vapor-phase ligand metathesis of AlH(CH3)2 with BBr3 giving AlH(CH3)Br and BBr2CH3 by ωB97X-D3(BJ) → r(Al–Br) for the bond formed in the first product 2.26 Å, Mayer bond order between the newly bonded Al and Br atoms in the first product 1.15, Hirshfeld charge of Al in the first product 0.52 e, d(B–C) of the new bond in the second product 1.55 Å, B–C Mayer bond order in the second product (new bond) 1.23, net charge on B in the second product from Hirshfeld population analysis 0.14 e
initial complex of BH2Br with AlH3 on the gas-phase ligand-exchange pathway to BH3 + AlH2Br, singlet by ωB97X-D3(BJ) → r(Al–Br) for the bond made in the reaction 3.52 Å, Mayer bond order of the Al–Br bond formed in the reaction 0.05